Simulation summary

r2SCAN+rVV10 run on Bi4Hg3Sb2 (P-1), point defect H_{i} finished: binding energy of one added H atom = -0.72 eV, volume that one added H atom takes up = 7.1 Å³, change of the cell's net moment with one H atom added = 0.00 μB
r2SCAN run on Sc10RuRhPd6CuHg (P4/nmm), interstitial H finished: binding energy of one added H atom = 1.21 eV, volume that one added H atom takes up = 1.6 Å³, change of the cell's net moment with one H atom added = -1.83 μB
r2SCAN run on Pd6Y7Ca2 (R3), point defect H_{i} finished: binding energy of one added H atom = 0.98 eV, volume that one added H atom takes up = -0.1 Å³, change of the cell's net moment with one H atom added = 0.00 μB
r2SCAN run on BaTi2Al20 (Fd-3m), interstitial H finished: binding energy of one added H atom = -0.21 eV, volume that one added H atom takes up = 3.6 Å³, change of the cell's net moment with one H atom added = 0.00 μB
r2SCAN run on Ti12Co14Al33 (P4/mmm), interstitial H finished: binding energy of one added H atom = 0.14 eV, volume that one added H atom takes up = 2.4 Å³, change of the cell's net moment with one H atom added = 0.63 μB
r2SCAN run on Be2SiC2 (P-4m2), point defect H_{i} finished: binding energy of one added H atom = -1.86 eV, volume that one added H atom takes up = 2.6 Å³, change of the cell's net moment with one H atom added = 0.00 μB
r2SCAN+rVV10 run on SnCu2Te3 (Imm2), point defect H_{i} finished: binding energy of one added H atom = -0.64 eV, volume that one added H atom takes up = -3.2 Å³, change of the cell's net moment with one H atom added = 0.00 μB
r2SCAN run on In3Pd4Sb5 (P-43m), point defect H_{i} finished: binding energy of one added H atom = -0.98 eV, volume that one added H atom takes up = 10.2 Å³, change of the cell's net moment with one H atom added = 0.00 μB
r2SCAN run on MgMnCr5Te8 (C2/m), interstitial H finished: binding energy of one added H atom = -0.95 eV, volume that one added H atom takes up = 8.1 Å³, change of the cell's net moment with one H atom added = -1 μB
r2SCAN run on HfMgSi2O7 (Imma), point defect H_{i} (remark: may include the filling of a band) finished: binding energy of one added H atom = -2.53 eV
r2SCAN run on In4Mg19Ba6 (P1), point defect H_{i} finished: binding energy of one added H atom = 0.95 eV, volume that one added H atom takes up = -9.9 Å³, change of the cell's net moment with one H atom added = -0.88 μB
r2SCAN run on TiCrN2 (R-3m), point defect H_{i} finished: binding energy of one added H atom = -2.39 eV, volume that one added H atom takes up = 4.0 Å³, change of the cell's net moment with one H atom added = -0.90 μB
r2SCAN run on Al8Re9Si10 (P4/nmm), point defect H_{i} finished: binding energy of one added H atom = -1.66 eV, volume that one added H atom takes up = 3.2 Å³, change of the cell's net moment with one H atom added = 0.00 μB
r2SCAN run on Pd2B (Pnnm), interstitial H finished: binding energy of one added H atom = -0.61 eV, volume that one added H atom takes up = 3.4 Å³, change of the cell's net moment with one H atom added = 0.00 μB
r2SCAN run on Lu3Al5O12 (Ia-3d), interstitial H finished: binding energy of one added H atom = -3.11 eV, volume that one added H atom takes up = 2.9 Å³, change of the cell's net moment with one H atom added = 1 μB
r2SCAN run on MgGa2SnN4 (I-4), interstitial H (remark: may include the filling of a band) finished: binding energy of one added H atom = -1.80 eV
r2SCAN run on AlGa2P3 (P3m1), point defect H_{i} finished: binding energy of one added H atom = -2.02 eV, volume that one added H atom takes up = 10.9 Å³, change of the cell's net moment with one H atom added = 1 μB
r2SCAN run on Sn2Ni3Sb (Cmcm), point defect H_{i} finished: binding energy of one added H atom = -0.50 eV, volume that one added H atom takes up = 4.2 Å³, change of the cell's net moment with one H atom added = 0.00 μB
r2SCAN+U run on MoAlLa2O6 (P2_1/c), point defect H_{i} finished: binding energy of one added H atom = -1.81 eV, volume that one added H atom takes up = 1.5 Å³, change of the cell's net moment with one H atom added = 1 μB
r2SCAN run on Zn2Ni3Tm6 (I4/mmm), point defect H_{i} (remark: 4f moments left out) finished: binding energy of one added H atom = 1.14 eV, volume that one added H atom takes up = 1.2 Å³, change of the cell's net moment with one H atom added = -0.48 μB
r2SCAN run on LaB6 (Pm-3m), point defect H_{i} finished: binding energy of one added H atom = -1.51 eV, volume that one added H atom takes up = 3.1 Å³, change of the cell's net moment with one H atom added = 0.00 μB
r2SCAN run on CoYTm2 (Pnma), point defect H_{i} (remark: 4f moments left out) finished: binding energy of one added H atom = 1.00 eV, volume that one added H atom takes up = 7.3 Å³, change of the cell's net moment with one H atom added = 0.19 μB
r2SCAN run on Zr5Hf3N2 (Ibam), point defect H_{i} finished: binding energy of one added H atom = 0.86 eV, volume that one added H atom takes up = 1.1 Å³, change of the cell's net moment with one H atom added = 0.00 μB
r2SCAN run on V7Sc6C12 (R-3), point defect H_{i} finished: binding energy of one added H atom = 1.29 eV, volume that one added H atom takes up = 0.0 Å³, change of the cell's net moment with one H atom added = 0.00 μB
r2SCAN run on Mg23Tb6 (Fm-3m), point defect H_{i} (remark: 4f moments left out) finished: binding energy of one added H atom = 0.87 eV, volume that one added H atom takes up = 0.8 Å³, change of the cell's net moment with one H atom added = 0.00 μB
r2SCAN run on ZnNi2Ti3 (Fd-3m), point defect H_{i} finished: binding energy of one added H atom = 0.64 eV, volume that one added H atom takes up = 1.5 Å³, change of the cell's net moment with one H atom added = 1.17 μB
r2SCAN+U run on MnMg9O10 (Cmmm), point defect H_{i} finished: binding energy of one added H atom = -3.25 eV, volume that one added H atom takes up = 4.1 Å³, change of the cell's net moment with one H atom added = 1 μB
r2SCAN run on TaCo3 (P63/mmc), interstitial H finished: binding energy of one added H atom = 0.31 eV, volume that one added H atom takes up = 0.9 Å³, change of the cell's net moment with one H atom added = -0.98 μB, net moment lost on adding one H atom = 0.98 μB
r2SCAN run on Pd2La3 (R-3), point defect H_{i} finished: binding energy of one added H atom = 0.94 eV, volume that one added H atom takes up = 1.3 Å³, change of the cell's net moment with one H atom added = 0.00 μB
r2SCAN+rVV10 run on In4AsP3 (P-43m), point defect H_{i} (remark: may include the filling of a band) finished: binding energy of one added H atom = -1.59 eV
r2SCAN run on Ti24Li11N36 (Pmmm), point defect H_{i} finished: binding energy of one added H atom = 1.68 eV, volume that one added H atom takes up = 1.7 Å³, change of the cell's net moment with one H atom added = 0.00 μB
r2SCAN run on Al3YO6 (C2/c), point defect H_{i} finished: binding energy of one added H atom = -2.61 eV, volume that one added H atom takes up = 3.2 Å³, change of the cell's net moment with one H atom added = 1 μB